Simulation summary

crystal	space group	method	result
hexagonal K₆NaAuSe₃	P6₃mc	r2SCAN+rVV10	formation energy -1.07 eV/atom
orthorhombic CeZr₂O₆	Pca2₁	HSE	theoretical band gap 3.43 eV